* SiH₂Cl₂ adsorbed on a silicon-terminated Mo₃Si(110) slab precovered with 14.8 fluorine atoms per nm², in-plane cell area 1.35 nm²: rev-vdW-DF2 (remark: the surface itself rearranges; the layer rearranges into a lower form than its reference; it may split as it lands; may include a further rebuilding of the surface) chlorine–silicon bond length in the adsorbate 2.06 angstrom, silicon–hydrogen bond length in the adsorbate 1.48 angstrom